| Compound | Case | Theory | Remark | Adsorption energy, defined as E(adsorbate/surface) − E(surface) − E(free adsorbate) [eV] |
|---|---|---|---|---|
| adsorbed N$_{2}$O on rutile TiO$_{2}$(110) after chlorination to 2.6 terminal plus 2.6 bridging Cl per nm² | coverage 0.87 per nm², intact | r2SCAN+rVV10 | not checked against measurements; depends on the slab's thickness | -0.61 |